Computed values

Crystal & Space group & Functional & Remark & Result \\
\hline
Cs1 Ga1 Se2 & C2/c, #15 & r²SCAN & - & hole effective mass (harmonic mean over directions) 1.538 m_e \\
In2Si4O11 & P-1 & TASK & doubtful & hole effective mass (harmonic mean over directions) 8.721 m_e \\
K1 Na1 P1 Rb1 & P6$_{3}$mc, #186 & MS-PBEl & - & hole effective mass (harmonic mean over directions) 1.120 m_e \\
Cd2 Mg1 Pb1 S1 Se3 & Pm, #6 & r2SCAN+SOC & - & hole effective mass (harmonic mean over directions) 0.545 m_e \\
TiSi5C6 & P3m1 & GFN1-xTB (tight binding) & - & hole effective mass (harmonic mean over directions) 1.308 m_e \\
Na4OBrI & I4mm & PBEsol & doubtful & hole effective mass (harmonic mean over directions) 2.001 m_e \\
Br1 Ca1 N1 Sr1 & R$\bar{3}$m, #166 & SCAN+rVV10 & doubtful & hole effective mass (harmonic mean over directions) 2.558 m_e \\
Be2AuGaSe4 & I-42m & PBEsol+D3(BJ) & - & hole effective mass (harmonic mean over directions) 0.271 m_e; G$_{VRH}$ 30.58 GPa; VRH Young's modulus 81.26 GPa; elastic tensor component C$_{11}$ 105.4 GPa; elastic tensor component C$_{12}$ 62.17 GPa \\
Ag1 Li1 Nb1 O6 Ta1 & R3, #146 & LDA & doubtful & hole effective mass (harmonic mean over directions) 1.913 m_e \\
Br3 Cl1 Hg1 Na2 & Amm2, #38 & BEEF-vdW & doubtful & hole effective mass (harmonic mean over directions) 1.596 m_e \\
In2SSe2 & I41md & r²SCAN & - & hole effective mass (harmonic mean over directions) 0.523 m_e \\
Ga3 In3 S3 Se1 Te2 & P31m, #157 & rVV10 & - & hole effective mass (harmonic mean over directions) 0.295 m_e; G$_{VRH}$ 14.07 GPa; VRH Young's modulus 36.19 GPa; maximum zone-centre phonon frequency ω$_{max}$ of the modelled cell 255.7 cm^-1; mixing energy relative to InGaSSe and InGaSTe in the P3m1 structure 0.051 meV per atom; Poisson's ratio from the Hill-averaged bulk and shear moduli 0.286 \\
Mg6S2Te3Se & P1 & LDA & doubtful & hole effective mass (harmonic mean over directions) 0.666 m_e \\
Ag2 I5 Rb3 & Immm, #71 & LDA & doubtful & hole effective mass (harmonic mean over directions) 0.770 m_e \\
Li4CaAs2 & R-3m & GAM & - & hole effective mass (harmonic mean over directions) 0.279 m_e \\
Al1 Ba3 F1 O4 & I4/mcm, #140 & r²SCAN & - & hole effective mass (harmonic mean over directions) 1.909 m_e \\
SrSn3Te3Se & Amm2 & r²SCAN & - & hole effective mass (harmonic mean over directions) 0.065 m_e \\
La1 O2 Te1 Y1 & I4mm, #107 & r²SCAN & - & hole effective mass (harmonic mean over directions) 0.500 m_e \\
As1 Ca1 Mg1 N3 & P2$_{1}$, #4 & r²SCAN & - & hole effective mass (harmonic mean over directions) 2.041 m_e; maximum zone-centre phonon frequency ω$_{max}$ of the modelled cell 840.7 cm^-1; mixing energy relative to Mg$_{2}$AsN$_{3}$ and Ca$_{2}$AsN$_{3}$ in the Cmc21 structure -1.718 meV per atom \\
As2 Br1 C1 Cl1 Sr2 & Cm, #8 & LDA & - & hole effective mass (harmonic mean over directions) 0.538 m_e \\
Ge4F4IBr3 & Cm & rVV10 & - & hole effective mass (harmonic mean over directions) 2.176 m_e; G$_{VRH}$ 9.65 GPa; VRH Young's modulus 24.43 GPa; maximum zone-centre phonon frequency ω$_{max}$ of the modelled cell 424.4 cm^-1; Poisson's ratio from the Hill-averaged bulk and shear moduli 0.265 \\
Ga1 In1 K2 O4 & P2/m, #10 & r2SCAN+D3(BJ)-ATM & doubtful & hole effective mass (harmonic mean over directions) 1.375 m_e \\
ordered Ga$_{0.2}$Al$_{0.8}$Sb & I$\bar{4}$m2, #119 & LDA & - & hole effective mass (harmonic mean over directions) 0.164 m_e \\
Ca1 In2 O4 & P2$_{1}$/m, #11 & PBEsol & - & hole effective mass (harmonic mean over directions) 1.815 m_e; G$_{VRH}$ 38.73 GPa; VRH Young's modulus 103.0 GPa; Poisson's ratio from the Hill-averaged bulk and shear moduli 0.330; longitudinal wave speed c$_{L}$ in a polycrystal 5.211 km s⁻¹ \\
Ca3 S4 Sn1 & P4/mmm, #123 & LDA & doubtful: the gap is so narrow that the bands may be inverted & hole effective mass (harmonic mean over directions) 0.066 m_e \\
Ca1 N1 O2 Ta1 & P4mm, #99 & MS0 & doubtful & hole effective mass (harmonic mean over directions) 0.887 m_e \\
Lu1 Na1 O6 Sb2 & R3, #146 & PBEsol & doubtful: two programs disagree under PBEsol & hole effective mass (harmonic mean over directions) 1.419 m_e; VRH Young's modulus 98.24 GPa; elastic tensor component C$_{11}$ 187.2 GPa; elastic tensor component C$_{12}$ 82.90 GPa; elastic tensor component C$_{13}$ 34.69 GPa \\
Br2 O2 Sr2 Zn1 & C2/m, #12 & r²SCAN & doubtful: two programs disagree under PBEsol & hole effective mass (harmonic mean over directions) 1.817 m_e \\
Ba2Bi2O2Te3 & C2/m & HLE16 & - & hole effective mass (harmonic mean over directions) 0.479 m_e \\
Ge1 O6 Sn1 Ti2 & Pm, #6 & LDA & - & hole effective mass (harmonic mean over directions) 1.835 m_e \\
Hg1 Mg1 P4 Si2 & I$\bar{4}$, #82 & WC & - & hole effective mass (harmonic mean over directions) 0.357 m_e \\
HfGeO4 & C2/m & PBEsol & doubtful & hole effective mass (harmonic mean over directions) 2.240 m_e \\